Computed values

## Al2Li2SiGe3O12 (P1), +0.8% axial strain in the [100] direction
GGA-PBE results
mean electron effective mass: 0.44 m_e

## Na3SbS3 (R3c), at a pressure of 4 GPa
GGA-PBEsol results
remark: doubtful
mean electron effective mass: 0.78 m_e

## Sc2LuLaO6 (P-3m1), +1% equibiaxial strain in (0001)
r2SCAN meta-GGA results
mean electron effective mass: 0.96 m_e

## Hf2SrSnO6 (Amm2)
GGA-PBE results
remark: doubtful
mean electron effective mass: 1.11 m_e

## Al2InScO6 (R3), -4.5% axial strain in the [0001] direction
GGA-PBE results
mean electron effective mass: 0.40 m_e

## C3Si2 (R3m), (0001) plane strained biaxially by +1.5%, remaining dimensions unchanged
GFN1-xTB (tight binding) results
mean electron effective mass: 0.63 m_e

## RbKAl2Cl8 (Cmmm)
r2SCAN+rVV10 results
mean electron effective mass: 0.53 m_e

## TiHfPb2O6 (P4mm), +1% equibiaxial strain in (001)
GGA-PBEsol results
remark: doubtful
mean electron effective mass: 0.46 m_e

## ordered Zr0.25Ti0.75O2 (Cm), +1% equibiaxial strain in (010)
GGA-PBEsol results
mean electron effective mass: 0.70 m_e

## GaAlBi2O6 (R3)
GGA-PBEsol results
mean electron effective mass: 0.50 m_e

## HfMg2GeO6 (R3)
PW91 results
mean electron effective mass: 0.45 m_e

## TaScO4 (Cmc21)
r2SCAN meta-GGA results
remark: doubtful
mean electron effective mass: 2.11 m_e